First-principles data

compound, case, theory, remark, result
Si₄O₅N₂ on (001) silicon, "Si dangling bond (backed by three Si, a model of the Pb1 centre) with As in place of the Si near the interface, Si side of interface 2, d = 1.1 Å", HSE, one site in one model; not checked against measurements, passivation reaction energy (negative if exothermic) exchanging atoms with grey As and Si (Fermi level at mid-gap of Si) -1.40 eV
Si dangling bond (backed by three C) with As in place of the Si near the interface of nitrided SiO2 on the polar faces of 4H-SiC, "depth 0.7 Å into 4H-SiC measured from interface 1, the (0001) Si face of 4H-SiC facing nitrided SiO₂", HSE, one site in one model; not checked against measurements, passivation reaction energy (negative if exothermic) exchanging atoms with grey As and Si (Fermi level at mid-gap of 4H-SiC) 0.03 eV